Computed values

Formula	Space group	Functional	Result
triclinic FeGeF6	P-1	r²SCAN+U	square root of the per-axis mean-square displacement (MSD) of Fe at 298 K 0.094 angstrom; square root of the per-axis mean-square displacement (MSD) of Ge at 298 K 0.086 angstrom; square root of the per-axis mean-square displacement (MSD) of F at 298 K 0.121 angstrom
monoclinic Ba3HfV2O9	C2	r²SCAN+U	square root of the per-axis mean-square displacement (MSD) of Ba at 298 K 0.071 angstrom; square root of the per-axis mean-square displacement (MSD) of Hf at 298 K 0.054 angstrom; square root of the per-axis mean-square displacement (MSD) of V at 298 K 0.061 angstrom; square root of the per-axis mean-square displacement (MSD) of O at 298 K 0.078 angstrom
orthorhombic Bi2CrO6	Aea2	r2SCAN	square root of the per-axis mean-square displacement (MSD) of Bi at 298 K 0.100 angstrom; square root of the per-axis mean-square displacement (MSD) of Cr at 298 K 0.096 angstrom; square root of the per-axis mean-square displacement (MSD) of O at 298 K 0.129 angstrom
monoclinic AgGeSbO5	C2/c	r2SCAN	square root of the per-axis mean-square displacement (MSD) of Ag at 298 K 0.137 angstrom; square root of the per-axis mean-square displacement (MSD) of Ge at 298 K 0.066 angstrom; square root of the per-axis mean-square displacement (MSD) of Sb at 298 K 0.061 angstrom; square root of the per-axis mean-square displacement (MSD) of O at 298 K 0.092 angstrom